First-principles data

| formula | symmetry | case | experiment | theory | remark | result |
|---|---|---|---|---|---|---|
| monoclinic Ge₃TiO₈ | #10 | - | - | GW (G0W0 from PBE) | - | calculated smallest direct gap 3.202 eV |
| cubic Si₄GeC₃ | #215 | -3% biaxial strain in the (110) plane | - | LDA | - | calculated band gap 0.00 eV |
| rhombohedral ordered GaP₀.₅Sb₀.₅ | #160 | - | - | PET-OMat-S (machine-learned potential) | - | energy of formation -0.20 eV/atom |
| ZrSnS₄ | - | 2D sheet, on the lattice of ZrSnSe4 | - | LDA | - | calculated band gap 0.29 eV |
| cubic HgF₂ | #225 | at 2.5 GPa | - | PBEsol | - | hole mass (harmonic mean over directions) 2.266 m_e |
| CaF2-type CoSi₂ | - | - | density = 4.9 g/cm³ (300 K), a = 5.36 Å (fluorite, 298 K) | PBEsol | - | density 5.106 g/cm³; mean distance to the nearest neighbour 2.299 Å; lattice constant a 5.310 Å; mean distance from the Co site to its 8 nearest neighbours 2.299 Å |
| cubic ZnIn₂S₄ | #227 | +1.6% uniaxial strain along [111] | - | LDA | - | energy relative to the unstrained cell 1.799 meV/atom; uniaxial stress, positive in tension 1.834 GPa |
| monoclinic InVSe₄ | #14 | +1% uniaxial strain along [010] | - | MACE-MPA-0 (machine-learned potential) | - | volume 22.5 Å³/atom |
| tetragonal HfGeO₄ | #119 | - | - | AM05 | - | elastic constant C33 263.4 GPa; elastic constant C44 45.81 GPa; Poisson's ratio (Hill average) 0.354; longitudinal speed of sound in a polycrystal 6.197 km/s; transverse speed of sound in a polycrystal 2.947 km/s; elastic Debye temperature 426.9 K |
| ordered W₀.₅Mo₀.₅O₃ | - | 2D sheet | - | PBEsol | doubtful | electron affinity 7.08 eV |
| rhombohedral Cu₄SnP₁₀ | #160 | - | - | LAK | doubtful: it includes the strain energy of another functional's geometry | energy of formation -0.19 eV/atom |
| tetragonal YbZrS₂F₂ | #99 | - | - | SevenNet-0 (machine-learned potential) | - | elastic constant C44 45.61 GPa |